DFT results

HfTi3Si4 (space group Pm) | PBE | near-Fermi-level density of states (DOS, window half-width ≈ 0.2 eV): 0.286 states/eV per atom
rock-salt YAs (space group Fm-3m) | PW91 | near-Fermi-level density of states (DOS, window half-width ≈ 0.2 eV): 0.106 states/eV per atom